Calculated properties

Within HISS+SOC, ordered Y2Hf0.5Zr0.5P3 in Cmmm is found to have a density of states within about 0.4 eV of the Fermi level of 0.208 states/eV per atom and an energy of mixing from Y2ZrP3 and Y2HfP3 in the I4/mmm structure of -0.333 meV/atom. La6Sn3O2 in I4/mmm was studied in r²SCAN+rVV10, where its density of states within about 0.4 eV of the Fermi level equals 0.488 states/eV per atom. ordered FeAl0.5Ga1.5O4 in R-3m was studied in AM05+SOC (remark: not the ground state), where its density of states within about 0.4 eV of the Fermi level equals 0.438 states/eV per atom, its largest spin moment on one atom equals 3.481 μB and its largest orbital moment on one atom, in size equals 0.109 μB. Within BEEF-vdW, SrCuAs in P-6m2 is found to have a density of states within about 0.4 eV of the Fermi level of 0.204 states/eV per atom. CuSn in P2/m was studied in OFR2, where its density of states within about 0.4 eV of the Fermi level equals 0.405 states/eV per atom. CaLaGaSi in Amm2 was studied in WC, where its density of states within about 0.4 eV of the Fermi level equals 0.554 states/eV per atom. NbWRu6Si4 in I4/mmm (P = 2 GPa) was studied in LDA, where its density of states within about 0.4 eV of the Fermi level equals 0.501 states/eV per atom. Within vdW-DF-cx, Lu3ScB8 in P6/mmm (+2% biaxial strain in the (11-20) plane, other dimensions held) is found to have a density of states within about 0.4 eV of the Fermi level of 0.301 states/eV per atom. Ta4Au in Fmmm was studied in PBEsol, where its density of states within about 0.4 eV of the Fermi level equals 0.926 states/eV per atom. Within HSE06, Ag5Sn in P2/m is found to have a density of states within about 0.4 eV of the Fermi level of 0.257 states/eV per atom. Within r²SCAN-L, ZnAu in R-3m (superlattice period 1 + 1) is found to have a density of states within about 0.4 eV of the Fermi level of 0.300 states/eV per atom. AuAg in Pmma was studied in PBEsol+D3(BJ), where its density of states within about 0.4 eV of the Fermi level equals 0.269 states/eV per atom. Ge2Sc in Fmmm was studied in rev-vdW-DF2, where its density of states within about 0.4 eV of the Fermi level equals 0.660 states/eV per atom. Within PBEsol, Zr8CuAgGa2 in P422 is found to have a density of states within about 0.4 eV of the Fermi level of 1.094 states/eV per atom, a shear modulus (Hill average) of 34.56 GPa, a Young's modulus (Hill average) of 94.33 GPa, a highest zone-centre vibration of the computed cell of 275.9 cm⁻¹, an energy of mixing from Zr4CuGa and Zr4AgGa in the I422 structure of -0.208 meV/atom and a Poisson's ratio (Hill average) of 0.365. VTiTaC3 in C2 was studied in HSE06, where its density of states within about 0.4 eV of the Fermi level equals 0.293 states/eV per atom. Ti2VSi2 in P4/mbm was studied in AM05, where its density of states within about 0.4 eV of the Fermi level equals 0.614 states/eV per atom. Nb2Ni3RhAl6 in I4mm (P = 5 GPa) was studied in r2SCAN, where its density of states within about 0.4 eV of the Fermi level equals 0.442 states/eV per atom. Hf3ZrTi2N6 in P4/mmm was studied in r²SCAN+SOC, where its density of states within about 0.4 eV of the Fermi level equals 0.373 states/eV per atom. Within WC, Ta2NbRu6Pt3 in C2/m is found to have a density of states within about 0.4 eV of the Fermi level of 0.744 states/eV per atom. antiperovskite Fe3ZnC was studied in r²SCAN+rVV10, where its density of states within about 0.4 eV of the Fermi level equals 0.783 states/eV per atom, its spin polarisation near the Fermi level equals -58.36 % and its largest spin moment on one atom equals 2.370 μB. Zr2TaRu6In3 in Cmmm was studied in LDA, where its density of states within about 0.4 eV of the Fermi level equals 0.560 states/eV per atom. Within HSE06, Ti4GeSi7 in P4mm is found to have a density of states within about 0.4 eV of the Fermi level of 0.550 states/eV per atom. Zr4Sc2C3 in C2/m was studied in BEEF-vdW, where its density of states within about 0.4 eV of the Fermi level equals 0.671 states/eV per atom and its highest zone-centre vibration of the computed cell equals 553.7 cm⁻¹. Within SCAN, SnMoO4 in I41md (remark: not the ground state) is found to have a density of states within about 0.4 eV of the Fermi level of 0.153 states/eV per atom, a spin polarisation near the Fermi level of 99.55 % and a largest spin moment on one atom of 1.812 μB. Within HSE06, Ba3Sc2ZrO9 in P-3m1 (+3% biaxial strain in the (11-20) plane) is found to have a density of states within about 0.4 eV of the Fermi level of 0.594 states/eV per atom, an energy relative to the unstrained cell of 18.30 meV/atom and a mean in-plane stress, positive in tension of 6.260 GPa. LaCoNiAs2 in F222 was studied in TM, where its density of states within about 0.4 eV of the Fermi level equals 0.686 states/eV per atom, its spin polarisation near the Fermi level equals -33.29 % and its largest spin moment on one atom equals 0.896 μB. AgSn2Bi3 in Cc was studied in r²SCAN+rVV10, where its density of states within about 0.4 eV of the Fermi level equals 0.182 states/eV per atom. Within r2SCAN, Cr3WSb8 in P422 (under biaxial strain of -1.2% in the (110) plane) is found to have a density of states within about 0.4 eV of the Fermi level of 0.507 states/eV per atom, a spin polarisation near the Fermi level of 23.89 %, a largest spin moment on one atom of 3.818 μB, an energy relative to the unstrained cell of 2.868 meV/atom and a mean in-plane stress, positive in tension of -1.848 GPa. ordered CrTe1.25Se0.75 in R3 was studied in LDA, where its density of states within about 0.4 eV of the Fermi level equals 0.642 states/eV per atom, its spin polarisation near the Fermi level equals 8.08 % and its largest spin moment on one atom equals 2.810 μB. Sc8Zr2ZnIn in I4/mmm was studied in vdW-DF-cx, where its density of states within about 0.4 eV of the Fermi level equals 1.356 states/eV per atom. In4BiSb3 in I4mm was studied in LDA, where its density of states within about 0.4 eV of the Fermi level equals 0.346 states/eV per atom and its energy of mixing from InBi and InSb in the P4/nmm structure equals 2.405 meV/atom. YNi4Sn in Cmmm was studied in HSE06, where its density of states within about 0.4 eV of the Fermi level equals 0.507 states/eV per atom.